Computed values

hexagonal RuB₃ (space group P6̄m2, no. 187) by r2SCAN => density 6.70 g cm⁻³, formation energy with respect to competing phases 42 meV atom⁻¹, cohesive energy 6.41 eV per atom, DOS(E_F) 0.18 per eV per atom
1T-CoSe₂ by r2SCAN+rVV10 => density 6.77 g cm⁻³, cohesive energy 3.77 eV per atom, DOS(E_F) 0.547 per eV per atom [measured: CoSe2 (trogtalite, Pa-3): density = 7.162 g/cm³ (298 K, X-ray cell volume)]
Ca2Ru3O8 (space group C2/m) by r2SCAN => density 5.11 g cm⁻³, formation energy with respect to competing phases 35 meV atom⁻¹, cohesive energy 5.36 eV per atom
triclinic BaZrNbSe₅ (space group P1̄, no. 2) by r2SCAN => density 5.49 g cm⁻³, formation energy with respect to competing phases 56 meV atom⁻¹, cohesive energy 4.89 eV per atom, DOS(E_F) 0.18 per eV per atom
Co5NiPt2 (space group P4/mmm) by r2SCAN => density 12.78 g cm⁻³, formation energy with respect to competing phases 35 meV atom⁻¹, cohesive energy 5.04 eV per atom, DOS(E_F) 0.89 per eV per atom
FeMoO4 (space group Pnc2) by r2SCAN+U => density 5.56 g cm⁻³, formation energy with respect to competing phases 41 meV atom⁻¹ [measured: FeMoO4 (β (MnMoO4 type, monoclinic), C2/m): density = 4.368 g/cm³ (X-ray density)]
orthorhombic Mg₃GeO₅ (space group Pmma, no. 51) by r2SCAN => density 4.08 g cm⁻³, formation energy with respect to competing phases 51 meV atom⁻¹, cohesive energy 5.19 eV per atom
Cu3ZnO4 (space group P-1) by r2SCAN => density 6.23 g cm⁻³, formation energy with respect to competing phases 57 meV atom⁻¹, cohesive energy 3.99 eV per atom
trigonal BaZnO (space group P3m1, no. 156) by r2SCAN => density 5.78 g cm⁻³, formation energy with respect to competing phases 120 meV atom⁻¹, cohesive energy 3.86 eV per atom, DOS(E_F) 0.12 per eV per atom
orthorhombic CrVF₈ (space group Cmcm, no. 63) by r2SCAN+U+rVV10 => density 3.30 g cm⁻³, formation energy with respect to competing phases 30 meV atom⁻¹
hexagonal Lu₂MoFe₃ (space group P6₃/mmc, no. 194) by r2SCAN => density 10.28 g cm⁻³, formation energy with respect to competing phases 72 meV atom⁻¹, cohesive energy 4.69 eV per atom, DOS(E_F) 1.00 per eV per atom
orthorhombic Ti₂NbO₅ (space group Pmn2₁, no. 31) by r2SCAN+U => density 5.06 g cm⁻³, formation energy with respect to competing phases 32 meV atom⁻¹
hexagonal CaAuSb (space group P6₃/mmc, no. 194) by r2SCAN+rVV10 => density 7.90 g cm⁻³, formation energy with respect to competing phases 10 meV atom⁻¹, cohesive energy 3.84 eV per atom, DOS(E_F) 0.04 per eV per atom
trigonal RbSc₂PS₂ (space group P3̄m1, no. 164) by r2SCAN+rVV10 => density 3.37 g cm⁻³, formation energy with respect to competing phases 11 meV atom⁻¹, cohesive energy 5.06 eV per atom
orthorhombic IrV₂O₇ (space group Pnna, no. 52) by r2SCAN+rVV10 => density 6.60 g cm⁻³, formation energy with respect to competing phases 68 meV atom⁻¹, cohesive energy 5.72 eV per atom
hexagonal Mn₃Sn by r2SCAN => density 7.13 g cm⁻³, formation energy with respect to competing phases 17 meV atom⁻¹, cohesive energy 3.28 eV per atom, DOS(E_F) 0.73 per eV per atom
tetragonal Fe₂Ru₃RhSn₂ (space group I4̄2d, no. 122) by r2SCAN => density 10.56 g cm⁻³, formation energy with respect to competing phases -10 meV atom⁻¹, cohesive energy 5.22 eV per atom, DOS(E_F) 0.21 per eV per atom
rhombohedral Zn₂N (space group R3̄m, no. 166) by r2SCAN => density 5.42 g cm⁻³, formation energy with respect to competing phases 106 meV atom⁻¹, cohesive energy 2.50 eV per atom, DOS(E_F) 0.08 per eV per atom
orthorhombic FeWCl₆ (space group Pmma, no. 51) by r2SCAN+U+rVV10 => density 3.82 g cm⁻³
hollandite TiO₂ (space group I4/m, no. 87) by r2SCAN => density 3.45 g cm⁻³, formation energy with respect to competing phases 65 meV atom⁻¹, cohesive energy 6.72 eV per atom [measured: density = 3.46 g/cm³ (hollandite TiO2(H)); TiO2 (phase not stated): cohesive energy = 436 kcal/mol (298 K)]
Sr2CoO3Br (space group P21/m) by r2SCAN+U+rVV10 => density 5.19 g cm⁻³, formation energy with respect to competing phases -3 meV atom⁻¹
cubic Au₂S (space group Pn3̄m, no. 224), no spin by r2SCAN+rVV10 => density 9.78 g cm⁻³, cohesive energy 3.60 eV per atom [measured: Au2S (cubic, Pn-3m): density = 11 g/cm³ (298 K)]
tetragonal LuNbGe (space group P4/nmm, no. 129) by r2SCAN => density 9.34 g cm⁻³, cohesive energy 5.60 eV per atom, DOS(E_F) 0.374 per eV per atom
tetragonal TaMoO₄ (space group P4̄2₁m, no. 113) by r2SCAN+U => density 7.86 g cm⁻³
monoclinic Rb₇Mn₂I₁₁ (space group C2, no. 5) by r2SCAN+U+rVV10 => density 3.75 g cm⁻³, formation energy with respect to competing phases 39 meV atom⁻¹
hexagonal CsRbAg₂(NO₃)₂F₂ (space group P6̄m2, no. 187) by r2SCAN => density 4.15 g cm⁻³, cohesive energy 3.59 eV per atom
VTe (space group R-3m) by r2SCAN+rVV10 => density 6.51 g cm⁻³, cohesive energy 4.31 eV per atom
rhombohedral PdSe (space group R3̄m, no. 166) by r2SCAN+rVV10 => density 7.96 g cm⁻³, cohesive energy 3.81 eV per atom, DOS(E_F) 0.537 per eV per atom [measured: PdSe (P42/m): density = 7.8 g/cm³]
monoclinic V₃Sb₄ (space group C2/m, no. 12) by r2SCAN+rVV10 => density 7.14 g cm⁻³, cohesive energy 3.83 eV per atom, DOS(E_F) 0.275 per eV per atom
orthorhombic Co₂Al₂S₅ (space group Pmc2₁, no. 26) by r2SCAN+rVV10 => density 3.24 g cm⁻³, cohesive energy 4.56 eV per atom
orthorhombic AlHf₂O₃ (space group Amm2, no. 38) by r2SCAN => density 7.98 g cm⁻³, formation energy with respect to competing phases 98 meV atom⁻¹, cohesive energy 7.02 eV per atom, DOS(E_F) 0.13 per eV per atom
orthorhombic CrHf₄N₃ (space group Pbcm, no. 57) by r2SCAN => density 12.17 g cm⁻³, formation energy with respect to competing phases 128 meV atom⁻¹, cohesive energy 6.77 eV per atom, DOS(E_F) 0.41 per eV per atom